Computed values

We ran PBEsol on CaIn2La4N2Sr [I4/mmm] (remark: without LO-TO splitting) and found that its highest Γ-point phonon frequency is 362 1/cm.
We ran r2SCAN on GaGeKS4 [I-4] (on the lattice of KGaSnS4) (remark: without LO-TO splitting) and found that its highest Γ-point phonon frequency is 368 1/cm.
We ran r2SCAN on Ga3O14Si2TaZn3 [P321] (remark: without LO-TO splitting) and found that its highest Γ-point phonon frequency is 1023 1/cm.
We ran rVV10 on MoSSe3Ti [P3m1] (+1.6% biaxial strain in the (0001) plane) (remark: without LO-TO splitting) and found that its highest Γ-point phonon frequency is 345 1/cm.
We ran optPBE-vdW on ZrTa2C (zirconium tantalum carbide) [Cmmm] (+2% biaxial strain in the (001) plane) (remark: without LO-TO splitting) and found that its highest Γ-point phonon frequency is 712 1/cm.
When intermetallic TiPdAu [I4mm] (-1.5% biaxial strain in the (110) plane, other dimensions held) is calculated with HSE06 (remark: without LO-TO splitting), the highest Γ-point phonon frequency is 233 1/cm.
When intermetallic WRuCoNi [Pmmm] is calculated with PET-OMat-S (machine-learned potential) (remark: without LO-TO splitting), the highest Γ-point phonon frequency is 248 1/cm.
When Ca3As2 (calcium arsenide) [P-3m1] is calculated with PBEsol (remark: without LO-TO splitting), the highest Γ-point phonon frequency is 220 1/cm.
We ran r2SCAN+D3(BJ)-ATM on K3Ta2BiO9 (potassium tantalum bismuth oxide) [P-3m1] (remark: without LO-TO splitting) and found that its highest Γ-point phonon frequency is 893 1/cm.
When Mg4Pt3AuGa2 [C2] (+1% biaxial strain in the (001) plane) is calculated with PET-OMAD-S (machine-learned potential) (remark: without LO-TO splitting), the highest Γ-point phonon frequency is 283 1/cm.
When SrBaNBr [R-3m] is calculated with LDA (remark: without LO-TO splitting), the highest Γ-point phonon frequency is 441 1/cm.
We ran PBEsol on KLaIn2Br6 [R3] (on the lattice of KYIn2Br6) (remark: without LO-TO splitting) and found that its highest Γ-point phonon frequency is 160 1/cm.
We ran r2SCAN on Cd2S3SeZn2 [P3m1] (remark: without LO-TO splitting) and found that its highest Γ-point phonon frequency is 335 1/cm.
When intermetallic VCo3Al2 [P4/mmm] (-2.4% uniaxial strain along [001]) is calculated with r2SCAN (remark: without LO-TO splitting), the highest Γ-point phonon frequency is 379 1/cm.
We ran r2SCAN on CaLi2SSiTe3 [Cm] (remark: without LO-TO splitting) and found that its highest Γ-point phonon frequency is 497 1/cm.
When intermetallic LaAuPd2 [R3m] (on the lattice of LaAuCu2) is calculated with SevenNet-0 (machine-learned potential) (remark: without LO-TO splitting), the highest Γ-point phonon frequency is 212 1/cm.
We ran PBEsol on L10 VIr [P4/mmm] (+1.8% shear strain between [110] and [001]) (remark: without LO-TO splitting) and found that its highest Γ-point phonon frequency is 249 1/cm.
When MgHgZn2S4 (magnesium mercury zinc sulfide) [R3m] is calculated with MACE-MPA-0 (machine-learned potential) (remark: without LO-TO splitting), the highest Γ-point phonon frequency is 355 1/cm.
When HfSn2O6 (hafnium tin oxide) [P-31m] (+2.4% uniaxial strain along [0001], other dimensions held) is calculated with LC-ωPBE (remark: without LO-TO splitting), the highest Γ-point phonon frequency is 736 1/cm.
When intermetallic MgLa3Y2 [P4/mmm] is calculated with r2SCAN (remark: doubtful: it relaxed to a cell whose proportions differ from the given one's by over 8%; without LO-TO splitting), the highest Γ-point phonon frequency is 203 1/cm.
When Ca3SSe2 [P-3m1] (at 2 GPa) is calculated with PBEsol (remark: without LO-TO splitting), the highest Γ-point phonon frequency is 296 1/cm.
We ran PBEsol on Tl3NbSe4 [I-43m] (remark: without LO-TO splitting) and found that its highest Γ-point phonon frequency is 313 1/cm.
When intermetallic LiIrIn2 [Fm-3m] is calculated with PET-OMAD-S (machine-learned potential) (remark: without LO-TO splitting), the highest Γ-point phonon frequency is 319 1/cm.
We ran r2SCAN+D3(BJ) on C2H3CuClN [P2_1/m] (on the lattice of C2H3AuClN) (remark: without LO-TO splitting) and found that its highest Γ-point phonon frequency is 3115 1/cm.